At the optB88-vdW//rev-vdW-DF2 level, the reaction CH2C(CH)O* → CH2C(C)O* + H* on Ru(0001) (remark: not checked against measurements) shows a reaction energy (each species adsorbed separately) of -0.23 eV. According to transition-state theory on PBEsol with r²SCAN+rVV10's prefactor, a single Cu adatom at a densely packed step edge of Ag(100) (remark: the same calculation in r2SCAN+rVV10 missed its lab check on barriers) has a rate per path of hopping along the step's foot (25 °C) of 71000 s⁻¹, a rate per path of hopping along the step's foot (100 °C) of 2.6e+06 s⁻¹, a rate per path of hopping along the step's foot (250 °C) of 1.5e+08 s⁻¹ and a rate per path of hopping along the step's foot (400 °C) of 1.5e+09 s⁻¹. According to scalar-relativistic ωB97M-V, an isolated pair of neutral Ir and Pt atoms (lowest electronic state found, relative to the separate atoms) (remark: not checked against measurements; lacks spin-orbit coupling, which matters here) has an interaction energy (1.8 Å apart) of 3.224 eV, an interaction energy (2 Å apart) of -1.241 eV and an interaction energy (2.2 Å apart) of -2.516 eV. According to r²SCAN + T-matrix and Boltzmann transport, substitutional tungsten on the carbon site in 3C-SiC (F-43m) (q = +4, off-site relaxation to a geometry resembling W_i + neighboring vacancy, w/o free-carrier scattering) (remark: this method missed its lab check on dopants that give free carriers; the defect's scattering is probably a little low; may not be converged in the phonon mesh) has a threshold defect concentration (lowering the lattice thermal conductivity at 300 K by 10%) of 9.1e+17 cm⁻³ and a threshold defect concentration (lowering the lattice thermal conductivity at 300 K by 50%) of 1.5e+19 cm⁻³. At the PBEsol ΔSCF on r²SCAN geometries level, an O atom (bonded to 1 W at 1.85 Å and 1 Hf at 1.96 Å with an angle of 126°; 1.5 Å into the orthorhombic Hf0.5Zr0.5O2 from the electrode's outer plane that the polarization points away from) in a stack of orthorhombic Hf0.5Zr0.5O2 between W(001) electrodes with 6.0 more O per nm² (remark: atoms' shifts narrowly missed their lab check; one small model of the interface; the stack has a lower, rebuilt form; the oxide's binding energies are probably too high) shows a core-level O 1s binding energy (from the Fermi level, calibrated to one measured line) of 530.30 eV. At the rev-vdW-DF2 level, isomerization of the cyclic adsorbate cyclo[C(CHC)CHCHCHCH]* to ring-opened CHCHC(CHC)CHCH* on Ni(111) (remark: not checked against measurements) shows a reaction energy (each species adsorbed separately) of 0.70 eV. At the ωB97X-D3(BJ) level, the gas-phase reaction MoOF4 + HOSiH2OSiH2OH → Mo(OSiH2OSiH2OH)(OH)F4 (second reactant: a molecular model of a pair of neighbouring silanols; surface modeled: silica) shows a reaction entropy at 298 K and 1 bar of -193.5 J/(mol K) and a zero-point contribution to the reaction enthalpy of 6.3 kJ/mol. At the r²SCAN level, cubic Pd (Fm-3m) (under (111)[1-10] shear, all other stress components relaxed) (remark: a lower, probably false magnetic state was set aside) shows a shortest Pd-Pd distance (among the unstrained crystal's neighbours, at the highest stress) of 2.69 Å and a longest Pd-Pd distance (among the unstrained crystal's neighbours, at the highest stress) of 3.01 Å. According to r²SCAN, an O atom (bonded to 1 In, 1 Ga and 1 Zn; 3.17 Å from the defect) at an O vacancy holding one H (charge -1; as H on metal; the missing O was bonded to 3 In; nearest metals In at 1.9 Å, In at 1.9 Å, In at 2.0 Å, Zn at 2.9 Å and Ga at 3.5 Å) in amorphous InGaZnO4 (cooled at 3 K/ps) (remark: such values missed their lab check; a learned potential made the glass; metals trap two of the electrons, and in HSE06 such forms are almost never as stable as charge +1; includes a lasting rearrangement of the glass) has a quadrupole coupling C_Q of ¹⁷O of 4.06 MHz and a field-gradient asymmetry η of 0.35. According to scalar-relativistic r²SCAN, an isolated pair of neutral Tc and Te atoms (lowest electronic state found, relative to the separate atoms) (remark: not checked against measurements; r2SCAN's free Tc atom has a configuration that isn't the lowest in CCSD(T)) has an interaction energy (1.8 Å apart) of 5.985 eV, an interaction energy (2 Å apart) of -0.258 eV and an interaction energy (2.2 Å apart) of -2.782 eV. At the RPBE + harmonic transition-state theory on rescaled rev-vdW-DF2 geometries and vibrations level, outward S diffusion at Al(111) (initial state: most stable subsurface site down to 2.15 Å, final state: most stable surface site, 2.0 S atoms nm⁻²) (remark: not checked against measurements; a host atom moved far off its site) shows a log10 of the rate constant in s⁻¹ (200 °C) of 12.0, a log10 of the rate constant in s⁻¹ (300 °C) of 12.2 and a log10 of the rate constant in s⁻¹ (400 °C) of 12.3. At the PBEsol on r²SCAN geometries level, the I3 (T2) fault on the (0001) plane of hexagonal GaAs (P63mc) (remark: not checked against measurements) shows a fault energy of -54.4 mJ/m².